Computed values

amorphous form of InGaZnO4, Ga atom (neighbours O at 1.79, 1.85, 1.86 and 1.89 Å; nearest metal Zn at 2.83 Å; 3.77 Å from the defect) at interstitial H (charge +1; as a hydroxyl; nearest metals Ga at 2.4 Å, Zn at 2.4 Å, Zn at 2.5 Å, Zn at 2.8 Å and Ga at 2.9 Å) / r²SCAN (remark: such values missed their lab check; a learned potential made the glass) / ⁷¹Ga quadrupole coupling C_Q (eQV_zz/h): -16.6 MHz / asymmetry η_Q of the quadrupole coupling tensor: 0.38